According to PBEsol, interstitial Mg in diamond cubic Si [Fd-3m] (charge +2) has a direction-independent on-site spring constant k of magnesium of 8.4 eV/Å².

At the HSE06 level, the point defect Mgᵢ in diamond (carbon) (charge state q = 0) (remark: from a small supercell, whose images affect the defect strongly) shows an on-site force constant of Mg along the softest direction of 33.6 eV/Å², an intermediate principal on-site spring constant k_mid of magnesium of 42.7 eV/Å² and a Mg self-force constant along the stiffest principal axis of 84.0 eV/Å².

According to HSE06, the point defect Mgᵢ in gallium(III) nitride (charge state +2) has an on-site force constant of Mg along the softest direction of 12.6 eV/Å², an intermediate principal on-site spring constant k_mid of magnesium of 18.5 eV/Å² and a Mg self-force constant along the stiffest principal axis of 18.5 eV/Å².

According to PBEsol, the point defect Mgᵢ in indium(III) phosphide (charge state +2) has a direction-independent on-site spring constant k of magnesium of 6.1 eV/Å².

At the PBEsol level, Mg on Ga's site in zinc-blende GaAs [F-43m] (charge -1) shows a direction-independent on-site spring constant k of magnesium of 7.2 eV/Å².

According to r²SCAN, Mg on C's site in 3C-SiC [F-43m] (charge +4, Mg relaxed off the site, like an interstitial beside a vacancy) has an on-site force constant of Mg along the softest direction of 8.9 eV/Å², an intermediate principal on-site spring constant k_mid of magnesium of 17.9 eV/Å² and a Mg self-force constant along the stiffest principal axis of 17.9 eV/Å².

At the HSE06 level, the point defect Mg_Hf in monoclinic hafnium dioxide (charge state -2) shows an on-site force constant of Mg along the softest direction of 6.6 eV/Å², an intermediate principal on-site spring constant k_mid of magnesium of 8.0 eV/Å² and a Mg self-force constant along the stiffest principal axis of 9.5 eV/Å².

According to HSE06, the point defect Mg_B in zinc-blende boron monophosphide (charge state -1) has a direction-independent on-site spring constant k of magnesium of 15.9 eV/Å².